Task: estimate the HSE06@PBE result for the (110) facet of FHfN (F-43m) (12.7 Å slab).
Answer: calculated smallest valence-to-conduction band gap at the same k-point 4.588 eV